Calculated properties

## NbFe2In [Fm-3m], (110) surface, 8.6 Å film
DFT (r2SCAN) results
density of states within about 0.2 eV of the Fermi level: 0.835 states/eV per atom
spin polarisation near the Fermi level: -24.62 %
largest spin moment on one atom: 2.807 μB

## monoclinic Ta3MoN4 (110) [P2/m, monoclinic], 7.5 Å thick film
hybrid DFT (HSE06) results
density of states within about 0.2 eV of the Fermi level: 0.389 states/eV per atom

## tetragonal NbCu2 (100) [I4/mmm, tetragonal], 4.1 Å thick film
hybrid DFT (HSE06) results
density of states within about 0.2 eV of the Fermi level: 0.539 states/eV per atom

## tetragonal BaRh4Sn6 (001) [I-42m, tetragonal], 9.6 Å thick film
hybrid DFT (HSE06) results
density of states within about 0.2 eV of the Fermi level: 0.434 states/eV per atom

## Sr2RuCuO6 [I4/m]
DFT (r2SCAN) results
remark: doubtful: it relaxed to a cell whose proportions differ from the given one's by over 8%
density of states within about 0.2 eV of the Fermi level: 0.458 states/eV per atom
spin polarisation near the Fermi level: 48.46 %
shear modulus (Hill average): 52.20 GPa
Young's modulus (Hill average): 140.6 GPa
elastic constant C11: 257.9 GPa
elastic constant C12: 86.59 GPa

## monoclinic Ta8Nb3 (001) [C2/m, monoclinic], 10.9 Å thick film
DFT (PBEsol) results
density of states within about 0.2 eV of the Fermi level: 1.247 states/eV per atom

## orthorhombic Zr2ZnIn [Pmmm, orthorhombic]
hybrid DFT (HSE06) results
density of states within about 0.2 eV of the Fermi level: 0.524 states/eV per atom
mean Fermi velocity: 5.250 10⁵ m/s

## tetragonal YbNi4P2 (001) [P4_2/mnm, tetragonal], 8.8 Å thick film
DFT (r2SCAN) results
remark: doubtful
density of states within about 0.2 eV of the Fermi level: 1.124 states/eV per atom

## cubic NbNiCuAl [F-43m, cubic]
DFT (r2SCAN) results
density of states within about 0.2 eV of the Fermi level: 0.531 states/eV per atom
mean Fermi velocity: 3.951 10⁵ m/s

## hexagonal Sc4GaAlN2 (11-20) [P-6m2, hexagonal], 6.4 Å thick film
DFT (r2SCAN) results
remark: doubtful
density of states within about 0.2 eV of the Fermi level: 0.680 states/eV per atom

## tetragonal V7Co (100) [I4/mmm, tetragonal], 4.1 Å thick film
DFT (r2SCAN) results
density of states within about 0.2 eV of the Fermi level: 1.581 states/eV per atom

## half-Heusler MgPdSb (110), 19.9 Å thick film
HISS results
density of states within about 0.2 eV of the Fermi level: 0.330 states/eV per atom

## VGeSb, (100) thin film, thickness t ≈ 7 Å (ordered-cell indices), Ti substitution at the outermost V sites
DFT (PBEsol) results
density of states within about 0.2 eV of the Fermi level: 0.751 states/eV per atom

## orthorhombic IrIn2O6 (100) [Pnnm, orthorhombic], 10.0 Å thick film
HISS+SOC results
density of states within about 0.2 eV of the Fermi level: 0.299 states/eV per atom

## tetragonal WPt3Cu2 (101) [P4/mmm, tetragonal], 5.4 Å thick film
DFT (PBEsol) results
density of states within about 0.2 eV of the Fermi level: 0.777 states/eV per atom

## rhombohedral PtPd2Ge4 (11-20) [R-3m, rhombohedral], 9.8 Å thick film
DFT (r2SCAN) results
density of states within about 0.2 eV of the Fermi level: 0.351 states/eV per atom

## monoclinic PtPd4Bi [C2/m, monoclinic]
MS0 results
density of states within about 0.2 eV of the Fermi level: 0.697 states/eV per atom

## monoclinic Zr2Ti2N3 (001) [C2/m, monoclinic], 15.3 Å thick film
hybrid DFT (HSE06) results
density of states within about 0.2 eV of the Fermi level: 0.353 states/eV per atom

## monoclinic ZrTiGeSi3 (100) [C2, monoclinic], 4.3 Å thick film
DFT (LDA) results
remark: doubtful
density of states within about 0.2 eV of the Fermi level: 0.485 states/eV per atom

## monoclinic PdAuSn6Sb2 (100) [C2, monoclinic], 5.8 Å thick film
DFT (r2SCAN) results
density of states within about 0.2 eV of the Fermi level: 0.438 states/eV per atom

## cubic CaAlF6 (001) [Fm-3m, cubic], 8.1 Å thick film
r2SCAN-L results
density of states within about 0.2 eV of the Fermi level: 1.721 states/eV per atom

## hexagonal RuCo3 [P-6m2, hexagonal]
DFT (LDA) results
density of states within about 0.2 eV of the Fermi level: 1.114 states/eV per atom
mean Fermi velocity: 3.259 10⁵ m/s
spin polarisation near the Fermi level: -14.00 %
largest spin moment on one atom: 1.521 μB

## rhombohedral NiAgAl3 (11-20) [R3m, rhombohedral], 7.1 Å thick film
DFT (r2SCAN) results
remark: doubtful
density of states within about 0.2 eV of the Fermi level: 0.469 states/eV per atom

## tetragonal V4WIr5 (110) [P4/mmm, tetragonal], 3.9 Å thick film
DFT (r2SCAN) results
remark: doubtful
density of states within about 0.2 eV of the Fermi level: 1.143 states/eV per atom

## CaRuB [P4/nmm]
DFT (r2SCAN) results
density of states within about 0.2 eV of the Fermi level: 0.520 states/eV per atom

## V2Rh3 [Immm], (110) surface, 6.5 Å film
hybrid DFT (HSE06) results
density of states within about 0.2 eV of the Fermi level: 0.571 states/eV per atom

## orthorhombic ZrSbSe [Immm, orthorhombic]
DFT (PBEsol) results
density of states within about 0.2 eV of the Fermi level: 0.179 states/eV per atom
shear modulus (Hill average): 52.97 GPa
Young's modulus (Hill average): 132.4 GPa
Poisson's ratio (Hill average): 0.250
longitudinal speed of sound in a polycrystal: 4.714 km/s
transverse speed of sound in a polycrystal: 2.722 km/s

## hexagonal YCuP (11-20) [P-6m2, hexagonal], 7.8 Å thick film
v2-sregTM results
density of states within about 0.2 eV of the Fermi level: 0.724 states/eV per atom

## rhombohedral VMo2C2 (11-20) [R-3m, rhombohedral], 7.4 Å thick film
DFT (PBEsol) results
density of states within about 0.2 eV of the Fermi level: 0.744 states/eV per atom

## rhombohedral AgSnBi (10-11) [R-3m, rhombohedral], 11.5 Å thick film
hybrid DFT (HSE06) results
density of states within about 0.2 eV of the Fermi level: 0.330 states/eV per atom

## monoclinic NbRh [P2/m, monoclinic]
hybrid DFT (HSE06) results
density of states within about 0.2 eV of the Fermi level: 0.775 states/eV per atom

## Os2B3 [P63/mmc], (10-10) surface, 7.6 Å film
DFT (r2SCAN) results
density of states within about 0.2 eV of the Fermi level: 0.303 states/eV per atom